Crystal, Space group, Method, Remark, Result
orthorhombic Au1 Cs1 Mg1 Te2, Cmme, AM05, doubtful, hole conductivity effective mass (directional harmonic mean) 0.850 m0
orthorhombic Au1 Ca1 Rb1 S2, Cmme, PBEsol, -, hole conductivity effective mass (directional harmonic mean) 1.213 m0
monoclinic ordered LiGaSe1.5Te0.5, C2, PBEsol, -, hole conductivity effective mass (directional harmonic mean) 0.402 m0; G_H 15.95 GPa; Young's modulus E in the Hill approximation 41.67 GPa; Poisson's ratio (Voigt–Reuss–Hill average) 0.306; longitudinal sound velocity v_l (polycrystalline) 3.603 km/s
tetragonal Lu1 O6 Ta1 Zr1, P42nm, r2SCAN+rVV10, -, hole conductivity effective mass (directional harmonic mean) 2.820 m0